Calculated properties

Compound & Symmetry & System & Functional & Result \\
\hline
orthorhombic ordered RbCaCl$_{2.5}$Br$_{0.5}$ & Cmmm & - & SCAN & calculated electronic band gap 5.42 eV \\
L21 Ni$_2$MnIn & - & (110) surface, 4.2 Å film & PBEsol & surface energy σ 1.56 J/m² \\
trigonal MoSiC$_2$ & P3m1 & - & PBEsol & mean density of states in a window of roughly ±0.4 eV centred on E$_F$ 0.429 states/eV per atom \\
rhombohedral Ru-Al compound RuAl & R$\bar{3}$m & point defect $\mathrm{Ge_{Al}}$, under -1.5% of biaxial strain in the (111) plane, 1 in 16 & PBEsol & a 4.145 Å; c lattice constant 5.209 Å; average distance from the dopant site to its 8 nearest neighbors 2.534 Å; volume change per atom 0.028 % \\
La2HgCuSb4 & P-4m2 & - & PBEsol & atomic volume 25.6 Å^3/atom \\
monoclinic Ge$_3$Sb$_2$S$_3$Te$_3$ & Cm & - & r2SCAN & atomic volume 28.4 Å^3/atom \\
orthorhombic Cd$_2$HgSTe$_2$ & Imm2 & - & LDA & atomic volume 30.4 Å^3/atom \\
orthorhombic TiVGe$_2$Si$_2$ & F222 & (110) surface, 10.3 Å film & r2SCAN & calculated electronic band gap 0.00 eV \\
rhombohedral lithium vanadium fluoride LiVF$_3$ & R3c & point defect $\mathrm{Ti_{V}}$, 25% Ti & r2SCAN & calculated energy of the lowest unoccupied state relative to the highest occupied state 1.111 eV \\
monoclinic Ag-Al compound AgAl & Pm & point defect $\mathrm{Zn_{Al}}$ (site 2 of 4), 1 in 16 & r2SCAN & substitution energy 0.06 eV \\
orthorhombic La$_4$N$_2$Se$_3$ & Pnnm & (100) surface, 10.8 Å film & HSEsol & calculated electronic band gap 1.60 eV \\
PtFeCo5Ni & Immm & - & EAM (force field) & bulk modulus K 180 GPa \\
rhombohedral cobalt platinum silicide CoPtSi$_4$ & R$\bar{3}$m & - & r²SCAN+rVV10 & mean density of states in a window of roughly ±0.2 eV centred on E$_F$ 0.176 states/eV per atom \\
orthorhombic ordered Hf$_{0.75}$Zr$_{0.25}$O$_2$ & Pmm2 & point defect $\mathrm{N_{O}}$ (site 3 of 6), 6.25% N & PBE & calculated maximum gap around the Fermi energy 2.956 eV; calculated energy of the lowest unoccupied state relative to the highest occupied state 0.315 eV \\
monoclinic Fe-Co compound Fe$_2$Co$_5$ & C2/m & - & PBE & net magnetic moment μ 1.86 μ_B/atom \\
trigonal hafnium tantalum niobium nitride Hf$_3$TaNb$_2$N$_6$ & P3m1 & neutral point defect $\mathrm{V_{Nb}}$ (site 2 of 2), 48-atom cell, from the pure elements & PET-OMat-S (machine-learned potential) & defect formation energy 1.32 eV \\
tetragonal ordered Cs$_{0.25}$Rb$_{0.75}$Br$_{0.5}$I$_{0.5}$ & I4mm & - & PET-OMat-S (machine-learned potential) & atomic volume 42.7 Å^3/atom \\
B19 TiPt & Pmma & Zn substituting for Pt, 1 in 16 & MACE-MPA-0 (machine-learned potential) & substitution energy 1.44 eV \\
monoclinic Si$_2$GeN$_4$ & P2$_1$/m & (010) surface, 7.4 Å film & LDA & surface energy σ 2.85 J/m² \\
BAlP2 & R3m & (11-20) surface, 8.8 Å film & PBE & E$_{vac}$ − E$_{CBM}$ 4.64 eV \\
SiGeN2O & P21 & Sb substituting for Ge, 1 in 6 & PBE & net spin magnetization integrated over the cell 0.999 μB; maximum local spin moment 0.201 μB \\
2H-VS$_2$ & - & - & LDA & net magnetic moment μ 0.10 μ_B/atom \\
monoclinic HfSSe & C2/m & nanosheet, 2 layers & HSE06@PBE & calculated smallest direct gap 1.696 eV \\
HfZrSi2O8 & Cm & V substituting for Si (site 2 of 2), 25% V & HSE06 & calculated energy of the lowest unoccupied state relative to the highest occupied state 3.310 eV; net spin magnetization integrated over the cell 1 μB; maximum local spin moment 0.979 μB \\
InGaAlP3 & P3m1 & (11-20) surface, 4.0 Å film & PBEsol & E$_{vac}$ − E$_{CBM}$ 3.61 eV \\
triclinic PdPt$_3$Se$_4$S$_4$ & P$\bar{1}$ & - & PBEsol & crystal density 7.393 g/cm^3; mean nearest-neighbour distance 2.287 Å; a 5.533 Å; cell length b 5.653 Å; c lattice constant 8.158 Å; mean separation ⟨d⟩ between palladium and its 4 closest neighbors 2.374 Å \\
tetragonal Mn-Co-Ni compound MnCoNi$_6$ & P4/mmm & - & PBEsol & mean density of states in a window of roughly ±0.4 eV centred on E$_F$ 1.207 states/eV per atom; spin polarization near E$_F$ -42.63 %; maximum local spin moment 3.101 μB \\
trigonal Au-Cu compound Au$_2$Cu & P$\bar{3}$m1 & (0001) surface, 19.8 Å film & LDA & work function φ 5.24 eV \\
trigonal Gd$_2$O$_2$Se & P$\bar{3}$m1 & (11$\bar{2}$0) surface, 5.8 Å film & PBEsol & mean nearest-neighbour distance 2.352 Å; slab thickness between the outermost nuclei 4.258 Å; minimum interatomic distance 2.172 Å \\
YAlN2 & P3m1 & (11-20) surface, 8.6 Å film & PBEsol & surface energy σ 0.89 J/m² \\
β-BeO & - & neutral point defect $\mathrm{V_{Be}}$, 32-atom cell, O-rich & MACE-MPA-0 (machine-learned potential) & defect formation energy 2.34 eV \\
211 MAX phase Zr$_2$AlC & - & neutral point defect $\mathrm{V_{Al}}$, 32-atom cell, from the pure elements & PET-OMat-S (machine-learned potential) & defect formation energy 2.29 eV \\